{"formula": "layered CoLiO₂", "case": "(0001) in-plane biaxial strain of -0.75%", "xc": "PBEsol", "unit-cell parameter a [Å]": 2.794, "c [Å]": 13.87, "density [g/cm^3]": 5.200, "mean nearest-neighbour distance [Å]": 1.945, "shortest center-to-vertex distance in the Co coordination polyhedron [Å]": 1.902, "longest Co–X distance (X = first-shell neighbor) [Å]": 1.902, "expt.": "unstrained CoLiO2 (R-3m): a = 2.817, c = 14.059 Å (powder); unstrained CoLiO2 (layered rhombohedral, R-3m): density 5.05 g/cm³"}